Computed values

1. Nb3Co2Al3 (P-62m), on the lattice of Nb3Co2In3: PBEsol+DMFT largest paramagnetic-state d-shell local moment at long times 0.513 Bohr magnetons, max. instantaneous d moment 1.770 Bohr magnetons, mass enhancement m*/m 1.573
2. ruthenium monosilicide (Pnma): PBEsol+DMFT largest paramagnetic-state d-shell local moment at long times 0.078 Bohr magnetons, max. instantaneous d moment 1.434 Bohr magnetons, mass enhancement m*/m 1.144
3. Ir₃V (P6₃/mmc): PBEsol+DMFT largest paramagnetic-state d-shell local moment at long times 0.070 Bohr magnetons, max. instantaneous d moment 1.819 Bohr magnetons, mass enhancement m*/m 1.053
4. MoTi (Cmme): PBEsol+DMFT largest paramagnetic-state d-shell local moment at long times 0.254 Bohr magnetons, max. instantaneous d moment 1.758 Bohr magnetons, mass enhancement m*/m 1.201
5. Sn₄Fe (I4/mmm): PBEsol+DMFT largest paramagnetic-state d-shell local moment at long times 0.572 Bohr magnetons, max. instantaneous d moment 1.760 Bohr magnetons, mass enhancement m*/m 1.458
6. NiIr₂ (P3̄m1), uniaxial strain ε = -1% along [112̄0]: PBEsol+DMFT largest paramagnetic-state d-shell local moment at long times 0.154 Bohr magnetons, max. instantaneous d moment 1.044 Bohr magnetons, mass enhancement m*/m 1.278
7. Ni3AgAu2In6 (R-3): PBEsol+DMFT largest paramagnetic-state d-shell local moment at long times 0.047 Bohr magnetons, max. instantaneous d moment 0.957 Bohr magnetons, mass enhancement m*/m 1.119
8. VZr₂C₃ (I4/mmm): PBEsol+DMFT largest paramagnetic-state d-shell local moment at long times 0.199 Bohr magnetons, max. instantaneous d moment 1.753 Bohr magnetons, mass enhancement m*/m 1.142
9. NiRu₂Y₃ (P4/mmm): PBEsol+DMFT largest paramagnetic-state d-shell local moment at long times 0.046 Bohr magnetons, max. instantaneous d moment 1.440 Bohr magnetons, mass enhancement m*/m 1.121
10. Al₃CoMn₂ (P4/mmm): PBEsol+DMFT largest paramagnetic-state d-shell local moment at long times 2.495 Bohr magnetons, max. instantaneous d moment 2.923 Bohr magnetons
11. manganese aluminum (P4/mmm): PBEsol+DMFT largest paramagnetic-state d-shell local moment at long times 1.943 Bohr magnetons, max. instantaneous d moment 2.554 Bohr magnetons
12. MoHfTi₂C₄ (P2/m): PBEsol+DMFT largest paramagnetic-state d-shell local moment at long times 0.110 Bohr magnetons, max. instantaneous d moment 1.727 Bohr magnetons, mass enhancement m*/m 1.069